N dangling bond bonded to two Si, close to the interface of Si₃N₄ on (001) Si, 1.6 Å into the amorphous Si3N4 from interface 1, total charge 0, reaction: N-H + H′2 → N-H′ + HH′ by HISS (remark: one path at one site in one model; an end point may not be fully relaxed; not checked against measurements) -> reaction energy (negative = exothermic) 0.00 eV
Si dangling bond with mixed back-bonding (two O, one Si) near SiO₂-covered Si(001), model 2, 0.9 Å into the amorphous SiO2 from interface 1, total charge 0, reaction: Si-H → bare Si + H on a nearby anion by HISS (remark: one path at one site in one model; the same calculation in HSE06 missed its lab check) -> reaction energy (negative = exothermic) 2.76 eV
non-defect In-O bond near the interface of a-In₃GaZn₂O₈ covered by a-HfO₂, 2.3 Å into the amorphous In3GaZn2O8 from interface 1, total charge 0, reaction: among the atoms of In-O + HF, a step that breaks O-H and forms O-H by RPBE (remark: one path at one site in one model; not checked against measurements) -> reaction energy (negative = exothermic) 0.34 eV
threefold-coordinated Si atom bonded to two Ge and one Si close to the interface between a HfO₂/SiO₂ bilayer and Si₀.₇₅Ge₀.₂₅(001) epitaxially strained to Si, 0.6 Å into the Si0.75Ge0.25 from interface 4, the lower (001) face of Si0.75Ge0.25 against SiO2, total charge 0, reaction: Si-H + NH3 → Si-NH2 + H2 by HSE (remark: one path at one site in one model; the bonds that change differ from those named; an end point may not be fully relaxed; the path dips below its end; not checked against measurements) -> reaction energy (negative = exothermic) 0.16 eV
ordinary near-interface As–As bond in Al₂O₃/In₀.₅Ga₀.₅As(001) (As-terminated substrate), 1.2 Å into the In0.5Ga0.5As from interface 2, the lower As-terminated (001) face of In0.5Ga0.5As against Al2O3, total charge +1, reaction: among the atoms of As-H-As, a step that breaks As-As and As-H and forms As-As and O-H by HSE (remark: one path at one site in one model; not checked against measurements) -> reaction energy (negative = exothermic) 1.08 eV